DFT results

| formula | symmetry | system | theory | remark | result |
|---|---|---|---|---|---|
| BaSr2MgTe4 | P2/m | P2/m order with 46% unlike pairs | SevenNet-l3i5 (machine-learned potential) | - | average volume per atom 37.1 Å3/atom |
| tetragonal K3Na2AuO2Te | P-4m2 | +1% (001) biaxial strain | DFT (LDA) | - | hole effective mass mh* harmonically averaged over directions 1.235 m_0; strain energy 0.984 meV per atom; half-trace of the in-plane stress tensor (compression negative) 0.617 GPa |
| TlVF8 | Amm2 | - | rSCAN | - | conduction-band effective mass 0.59 m_0 |
| monoclinic Mn2Fe3Co2 | Cm | - | N12 | - | total magnetic moment per atom 1.68 μB per atom |
| Ta5Ge2C3 | R-3m | - | DFT (r2SCAN) | - | density ρ 13.33 g/cc; ⟨dNN⟩ 2.302 angstrom; cell length a 3.211 angstrom; lattice constant c 45.45 angstrom; mean distance between the germanium site and the 12 closest atoms 2.957 angstrom |
| ZrVW | Imma | - | rev-vdW-DF2 | - | DOS within ~0.2 eV of EF 1.161 states/eV per atom |
| tetragonal LiIn5S4Se4 | P-42m | - | GW (G0W0 from HSE06) | - | calculated minimum direct band gap 2.509 eV |
| TaMo15 | Pm-3m | +1% biaxial strain in the (001) plane | HSE12 | - | DOS within ~0.4 eV of EF 0.400 states/eV per atom; half-trace of the in-plane stress tensor (compression negative) 5.734 GPa |
| tetragonal Rh2CoSi | I4/mmm | - | hybrid DFT (HSE06) | - | calculated band gap 0.00 eV |
| monoclinic Fe2PtPd4Ni5 | Pm | +2.25% (001) biaxial strain | LDA (VWN) | - | DOS within ~0.4 eV of EF 1.127 states/eV per atom; spin polarisation in the vicinity of the Fermi level -45.81 %; highest spin moment of any atom 3.008 μB |
| tetragonal TaMn2Ga | P4/mmm | +3.6% (001) biaxial strain, out-of-plane dimension fixed | DFT-PBEsol | - | DOS within ~0.2 eV of EF 0.721 states/eV per atom; avg. Fermi velocity vF 2.250 10⁵ m/s; spin polarisation in the vicinity of the Fermi level -68.61 %; highest spin moment of any atom 1.335 μB; magneto-crystalline anisotropy energy per atom (positive values indicate an easy axis) 0.336 meV per atom; E_MCA/V (easy axis positive) 3.838 MJ/m³ |
| tetragonal Fe6PtNi | I4/mmm | - | AM05 | - | calculated band gap 0.00 eV |
| monoclinic Hf2VWNi2Si6 | Cm | - | MS0 | doubtful: it includes the strain energy of another functional's geometry | formation energy from the elements -0.26 eV atom⁻¹ |
| cubic Nb6NiPt | Pm-3 | - | PET-OMat-S (machine-learned potential) | - | average volume per atom 17.1 Å3/atom |
| SrCu2Se4 | I41/a | +3.6% biaxial strain in the (001) plane | DFT (r2SCAN) | - | average volume per atom 25.4 Å3/atom |
| cubic Li2CaGe | Fm-3m | - | rev-vdW-DF2 | - | average volume per atom 17.7 Å3/atom |